Calculated properties

PtSnMoS6 (space group P3m1) by rev-vdW-DF2 => volume 19.8 Å3/atom